First-principles data

Within GW (G₀W₀@r2SCAN), Ge1 H1 K1 O2 (Cmcm, no. 63) is found to have a calculated band gap of 6.57 eV. Within DFT (PBEsol), K3In2I5 (I4/mmm) is found to have a volume of 41.4 Å³/atom. Within HSEsol, ordered Ga0.2Al0.8Sb (I-4m2, no. 119) is found to have a calculated smallest direct gap of 1.432 eV. As measured, Ga0.2Al0.8Sb (alloy, F-43m) has a band gap of 1.49 eV (300 K, cast ingot, p-type 8.6e17 to 2.8e18 cm-3, optical). Within PET-OMat-S (machine-learned potential), wurtzite-stannite copper cadmium germanium sulfide (Pmn21, no. 31) is found to have an energy of formation of -0.42 eV/atom. the La-Ag-Al-In compound LaAgAlIn (F-43m, no. 216) was studied in DFT (PBEsol), where its longitudinal speed of sound in a polycrystal equals 3.530 km/s, its transverse speed of sound in a polycrystal equals 1.514 km/s and its elastic Debye temperature equals 180.5 K. ordered Sn0.5Ge0.5 (P3m1, no. 156) (at 3 GPa) was studied in SCAN, where its density of states within about 0.2 eV of the Fermi level equals 0.134 states/eV per atom. InGa2P3 (Cmc21) (-1.2% biaxial strain in the (100) plane) was studied in r2SCAN meta-GGA, where its energy relative to the unstrained cell equals 3.465 meV/atom and its mean in-plane stress, positive in tension equals -2.124 GPa. Within DFT-LDA, Mg2NiO3 (P-3m1) is found to have a largest spin moment on one atom of 1.512 μB. Within DFT-LDA, CaNiRuGe2 (I-4m2) is found to have a volume of 16.5 Å³/atom. ordered MgSi0.5Ge0.5O3 (C2/m, no. 12) was studied in DFT (PBEsol), where its energy of formation equals -2.44 eV/atom. Within r2SCAN meta-GGA, the Sr-Mg-Cu-Ga compound SrMgCu2Ga2 (P-3m1, no. 164) is found to have a density of 5.364 g/cm³, a mean distance to the nearest neighbour of 2.678 Å, a lattice constant a of 4.299 Å, a lattice constant c of 7.321 Å and a mean distance from the Cu site to its 7 nearest neighbours of 2.616 Å. Al3 Cd3 O2 S1 Sb3 (Cm, no. 8) was studied in DFT-LDA (remark: doubtful: it includes the strain energy of another functional's geometry), where its energy of formation equals -0.66 eV/atom.